nickel trifluoride (P312) by HSE06 => maximum local magnetic moment 1.75 Bohr magnetons, μ0M 0.00 T, lowest energy among non-FM spin configurations, referenced to FM -7 meV per magnetic atom
NaW2O6 (P4/m) by r2SCAN+U (remark: the magnetic order is undecided) => maximum local magnetic moment 0.22 Bohr magnetons, μ0M 0.03 T, absolute spin polarisation at the Fermi level 16 %
Ni2PdBr6 (P-3m1) by r2SCAN+rVV10 => maximum local magnetic moment 1.54 Bohr magnetons, μ0M 0.00 T, lowest energy among non-FM spin configurations, referenced to FM -9 meV per magnetic atom
GdMnO4 (P4/nmm) by r2SCAN+U (remark: the magnetic order is undecided) => maximum local magnetic moment 6.87 Bohr magnetons, μ0M 0.00 T, absolute spin polarisation at the Fermi level 0.0 %, lowest energy among non-FM spin configurations, referenced to FM -1 meV per magnetic atom
chromium(II) chloride (P21/c) by r2SCAN+U => maximum local magnetic moment 3.46 Bohr magnetons, μ0M 0.64 T, lowest energy among non-FM spin configurations, referenced to FM 3 meV per magnetic atom; vs experiment: CrCl2 (distorted rutile, Pnnm): ordered moment 3.86 μB (for Cr)
Cr5F13 (C2/m) by r2SCAN+U => maximum local magnetic moment 2.84 Bohr magnetons, μ0M 0.00 T, lowest energy among non-FM spin configurations, referenced to FM -98 meV per magnetic atom
Mg2Ru5Sn3 (P4/mmm) by r²SCAN (remark: the magnetic order is undecided) => maximum local magnetic moment 0.27 Bohr magnetons, μ0M 0.05 T, absolute spin polarisation at the Fermi level 24 %, lowest energy among non-FM spin configurations, referenced to FM 0.3 meV per magnetic atom
Rb3NiPd2F9 (P4/mmm) by r2SCAN+U => maximum local magnetic moment 1.72 Bohr magnetons, μ0M 0.00 T, lowest energy among non-FM spin configurations, referenced to FM -289 meV per magnetic atom